DFT results

Task: estimate the TASK result for O vacancy with added H near the amorphous HfO2/amorphous In3GaZn2O8 interface (1.2 Å into the amorphous In3GaZn2O8 from interface 1) (remark: one site in one model; the glass itself may hold the carrier; the passivant doesn't stay bonded at the defect; a nearby site is lower; a lower state of another sort isn't counted; includes a wider rearrangement of the stack; its depth differs with its charge; the same calculation in HSE06 missed its lab check).
Answer: thermodynamic transition level ε(+3/+2) relative to the valence band maximum of amorphous In3GaZn2O8 0.75 eV

Q: What does TASK give for O vacancy in the vicinity of the a-In3GaZn2O8/a-Al2O3 interface (0.4 Å into the amorphous Al2O3 from interface 2) (remark: one site in one model; one charge is only metastable; a nearby site is lower; a lower state of another sort isn't counted; includes a wider rearrangement of the stack; a lower structure may be missing; the same calculation in HSE06 missed its lab check)?
A: The thermodynamic transition level ε(+2/+1) relative to the valence band maximum of amorphous In3GaZn2O8 is 2.53 eV.